Computed values

Formula	Symmetry	Case	Method	Theoretical E_g^dir [eV]
Ag6N2O6SeS	R3	-	HSE06 hybrid DFT	2.352
triclinic Cu2TlAlSeS3	P1	-	r2SCAN+rVV10+SOC	0.333
trigonal ZrSiC2	P3m1	-	GW (G₀W₀@r2SCAN)	1.268
triclinic SbSe2S3F	P1	lattice parameters set to AsSe2S3F values	GW (G₀W₀@r2SCAN)	1.826